First-principles data

tetragonal CuAl₂ (copper dialuminide) [I4/mcm, no. 140], randomly distributed Sn_Al substitutional defects, c = 11.9/100 per lattice site, or 18% relative to Al sites only
functional: PBEsol
shortest distance from Sn to the nearest Sn: 2.83 Å
shortest distance from Sn to the nearest Cu: 2.59 Å
shortest distance from Sn to the nearest Al: 2.72 Å
shortest distance from Cu to the nearest Cu: 2.41 Å
shortest distance from Cu to the nearest Al: 2.46 Å
shortest distance from Al to the nearest Al: 2.65 Å